Calculated properties

indium gallium oxide (amorphous, 2 In per 1 Ga), In atom (bonded to 5 O; 3.63 Å from the defect) at an O vacancy holding two H (charge +2; as one H on metal and a hydroxyl; the missing O was bonded to 1 In and 2 Ga; nearest metals Ga at 2.0 Å, Ga at 2.1 Å, In at 2.4 Å, In at 3.0 Å and Ga at 3.7 Å); HSE06 on r2SCAN geometries (remark: such values missed their lab check, which had only other elements; a learned potential made the glass); quadrupole coupling C_Q of ¹¹⁵In -175 MHz